Simulation summary

compound, case, method, greatest force pulling the TiO back [eV/Å], rise of the TiO at the greatest force [Å], angle of its flight from the normal (as the TiO comes clear) [degrees], kinetic energy of its lateral motion (as the TiO comes clear) [eV], kinetic energy of its rotation and vibration (as the TiO comes clear) [eV], kinetic energy of the slab (as the TiO comes clear) [eV]
"initially bare TiN(100), then modified (N replaced by O: 5.6 per nm²)", "recoil ejection of TiO from the surface, kick along the outward normal to the group TiO as a whole with ligands that it shared with its neighbours, which has 3 Ti-N, 1 Ti-O and 4 O-Ti bonds to the surface and whose Ti lies 0.27 Å below the highest atom, 0.71 nm² cell at 0 K, one trajectory after a recoil of 11.17 eV", r2SCAN molecular dynamics, 4.51, 1.56, 30, 0.25, 0.78, 0.67